crystal & symmetry & case & experiment & functional & remark & result \\
\hline
CrRuSbO7 & C2221 & - & - & r²SCAN+U+rVV10 & - & formation energy -1.55 eV/atom \\
hafnium oxide Hf$_{3}$O$_{5}$ & P$\bar{1}$ & - & - & r²SCAN & - & formation energy -3.50 eV/atom \\
Mo2CoNiPt3 & Cmcm & - & - & r²SCAN & the magnetic order is undecided & magnetic moment 0.00 μB/atom \\
tantalum telluride Ta$_{3}$Te & P4/nmm & - & - & r²SCAN & - & volume 21.2 Å³/atom \\
Ga$_{2}$GeN$_{4}$Sr & Ama2 & - & - & r²SCAN & - & volume 13.7 Å³/atom \\
Ti-Fe-Al compound Ti$_{2}$Fe$_{3}$Al & Cmcm & double counting: fixed, bands: pbesol, kelvin: 600 & - & PBEsol+DMFT at 600 K with a fixed double counting & - & magnetic ions' share of the states at the poorer edge of the gap by DMFT, taken as 0 if there is no gap or a wide band sets it 0.00 % \\
cubic O$_{2}$Zr & Fm$\bar{3}$m & - & - & r²SCAN+rVV10 & - & magnetic moment 0.00 μB/atom \\
palladium aluminum oxide PdAl$_{2}$O$_{4}$ & C2/m & - & - & r²SCAN & - & magnetic moment 0.00 μB/atom \\
Ca$_{2}$SSi$_{3}$ & R$\bar{3}$m & - & - & r²SCAN & - & density 2.45 g/cm³; energy above competing phases 33 meV/atom; cohesive energy 4.53 eV/atom \\
cobalt aluminum oxide CoAl$_{3}$O$_{6}$ & R32 & - & - & r²SCAN & - & volume 8.5 Å³/atom \\
Hf-Ta-Co compound HfTa$_{2}$Co$_{9}$ & P$\bar{3}$m1 & - & - & r²SCAN & - & formation energy -0.07 eV/atom \\
Ca4ScAsS4 & I4/mmm & (001) surface & - & r²SCAN & - & ionization potential 3.40 eV \\
strontium tantalum oxide Sr$_{3}$TaO$_{5}$ & Immm & - & - & r²SCAN & - & volume 15.7 Å³/atom \\
CrTiF7 & C2221 & - & - & r²SCAN+U+rVV10 & - & magnetic moment 0.00 μB/atom \\
manganese technetium oxide MnTcO$_{3}$ & R3c & - & - & r²SCAN & - & volume 11.0 Å³/atom \\
Nb-Mn-Al compound Nb$_{2}$Mn$_{2}$Al & C2/m & double counting: fixed, bands: pbesol, kelvin: 600 & - & PBEsol+DMFT at 600 K with a fixed double counting, paramagnetic & - & paramagnet's gap by DMFT 0.0 eV; mass enhancement by DMFT 1.78; electronic heat capacity coefficient γ by DMFT, per formula unit 22.2 mJ/(mol K²); paramagnet's largest lasting local moment along one axis by DMFT 1.08 μB; largest instantaneous local moment along one axis by DMFT 2.24 μB \\
K$_{3}$SbSeTe$_{3}$ & R3m & - & - & r²SCAN+rVV10 & - & shear modulus 6 GPa; Young's modulus 16 GPa \\
S & R$\bar{3}$ & - & S (monoclinic β, P21/c): formation enthalpy 0.3 kJ/mol (relative to rhombic sulfur) & r²SCAN+D4 & - & formation energy 0.04 eV/atom \\
cesium platinum fluoride Cs$_{2}$PtF$_{6}$ & P$\bar{3}$m1 & - & - & r²SCAN & - & magnetic moment 0.00 μB/atom \\
Th-Sc-Ir compound ThScIr$_{2}$ & Fm$\bar{3}$m & - & - & r²SCAN & - & volume 20.1 Å³/atom \\
scandium titanium silicide ScTiSi & P4/nmm & - & - & r²SCAN & - & density 3.68 g/cm³; cohesive energy 5.20 eV/atom; states at Fermi level 0.608 per eV per atom \\
N$_{4}$SiSr$_{2}$Zn$_{2}$ & P$\bar{1}$ & - & - & r²SCAN & - & theoretical least direct gap 0.97 eV \\
AsTeSe & Pm & - & - & optB86b-vdW & - & magnetic moment 0.00 μB/atom \\
manganese boride Mn$_{5}$B$_{3}$ & I4/mcm & (001) surface & - & r²SCAN & - & work function 4.60 eV \\
scandium gallium nitride ScGaN$_{2}$ & Pmc2$_{1}$ & - & - & r²SCAN & - & magnetic moment 0.00 μB/atom \\
tantalum chromium gallium carbide Ta$_{12}$CrGa$_{5}$C$_{6}$ & P$\bar{6}$2m & - & - & PBEsol & the magnetic order is undecided & largest atomic moment 1.01 μB; magnetisation 0.03 T; size of the spin polarisation at Fermi level 10 %; lead of parallel spins over the best other order 0.0 meV per magnetic atom \\
Ti-Nb-Mn-Sn compound Ti$_{3}$Nb$_{2}$Mn$_{6}$Sn & P$\bar{3}$m1 & - & - & r²SCAN & the magnetic order is undecided & largest atomic moment 2.90 μB; magnetisation 0.00 T; size of the spin polarisation at Fermi level 0.00 % \\
strontium bismuth chloride SrBiCl$_{5}$ & Pca2$_{1}$ & no spin & - & r²SCAN+rVV10 & - & density 4.48 g/cm³; cohesive energy 3.51 eV/atom \\
MoNO$_{7}$Se & P$\bar{1}$ & - & - & r²SCAN+rVV10 & - & formation energy -1.09 eV/atom \\
La2YS5 & P21/m & no spin & - & r²SCAN+rVV10 & - & formation energy -2.32 eV/atom \\
gold aluminum phosphide Au$_{6}$AlP$_{3}$ & P$\bar{1}$ & - & - & r²SCAN+rVV10 & - & density 12.04 g/cm³; energy above competing phases 66 meV/atom; cohesive energy 3.85 eV/atom; states at Fermi level 0.18 per eV per atom \\
O$_{8}$SSc$_{2}$Se$_{2}$Zr$_{4}$ & P$\bar{3}$m1 & - & - & r²SCAN+rVV10 & - & magnetic moment 0.00 μB/atom \\